Simulation summary

crystal	symmetry	functional	remark	energy of mixing from Pt4GeSi3 and Ni4GeSi3 in the Pm structure [meV/atom]
Ni₂Pt₂GeSi₃	Pm	RPBE	doubtful: it includes the strain energy of another functional's geometry	16.83